Simulation summary

r2SCAN+rVV10 gives orthorhombic ordered RbAuSe0.5S0.5 in Amm2 a calculated least direct gap with spin-orbit coupling of 2.34 eV.

r2SCAN meta-GGA gives orthorhombic thallium actinium oxide (TlAc3O6) in Cmc2_1 a calculated least direct gap with spin-orbit coupling of 1.94 eV.

r2SCAN meta-GGA gives trigonal calcium tin oxide (Ca6Sn2O) in P-3m1 a calculated least direct gap with spin-orbit coupling of 0.18 eV.

r2SCAN meta-GGA predicts that monoclinic silver scandium neptunium oxide (Ag2ScNpO6) in P2_1/c has a calculated least direct gap with spin-orbit coupling of 0.58 eV.

r2SCAN+rVV10 predicts that orthorhombic rubidium calcium aluminum telluride (RbCaAlTe3) in Cmcm has a calculated least direct gap with spin-orbit coupling of 1.49 eV.

r2SCAN+rVV10 predicts that hexagonal rubidium protactinium telluride (RbPaTe3) in P6_3/mmc has a calculated least direct gap with spin-orbit coupling of 0.17 eV.

r2SCAN+rVV10 predicts that Ba4CaTe5 in R-3m has a calculated least direct gap with spin-orbit coupling of 2.07 eV.

r2SCAN meta-GGA predicts that monoclinic sodium thallium beryllium fluoride (NaTlBe2F6) in C2/c has a calculated least direct gap with spin-orbit coupling of 5.68 eV.

r2SCAN+rVV10 predicts that monoclinic K2HgSiS4 in C2 has a calculated least direct gap with spin-orbit coupling of 2.90 eV.

r2SCAN+rVV10 gives orthorhombic TlGeS2 in Pnma a calculated least direct gap with spin-orbit coupling of 1.74 eV.

r2SCAN meta-GGA gives monoclinic bismuth vanadium oxide (Bi4V2O11) in P2/c a calculated least direct gap with spin-orbit coupling of 2.28 eV.

r2SCAN+rVV10 gives monoclinic cesium sodium indium iodide (Cs2NaInI4) in P2/m a calculated least direct gap with spin-orbit coupling of 2.99 eV.